First-principles data

- hexagonal YAgAl [P-62m, No. 189]: r²SCAN resistivity from phonons at 300 K (in the basal plane) 39.14 μΩ cm, resistivity from phonons at 300 K (along c) 26.24 μΩ cm, electron-phonon coupling constant λ 0.410, electrons' mean free path at 300 K 5.172 nm